{"compound": "bare Ru(0001)", "system": "surface Ru atom (bonded to H and 9 Ru, and to C of the adsorbate; 0.1 Å above the adsorbate-free surface's top heavy atom; one of 2 alike) beside reacted SiH3(NEt2) (split into C4H10NSi (on Ru) and 3 × H (on Ru)), coverage 0.99 per nm²", "method": "PBEsol ΔSCF on r²SCAN+rVV10 geometries", "remark": "its lab check passed, but had no case like this; other products may be lower", "ruthenium 3d5/2 electron binding energy below the Fermi level after calibration against a single experimental peak [eV]": 279.82, "binding energy offset of the ruthenium 3d5/2 photoemission peak from the substrate's own peak [eV]": -0.17}
{"compound": "clean RuAl(110)", "system": "surface Ru atom (bonded to 6 Al and 4 Ru, and to C of the adsorbate; 0.1 Å above the adsorbate-free surface's top heavy atom; one of 2 alike) beside intact adsorbed CH2, coverage 1.00 per nm²", "method": "r²SCAN ΔSCF on r²SCAN+rVV10 geometries", "remark": "its lab check passed, but had no case like this; its calibration, in a metal, may not carry over", "ruthenium 3d5/2 electron binding energy below the Fermi level after calibration against a single experimental peak [eV]": 278.97}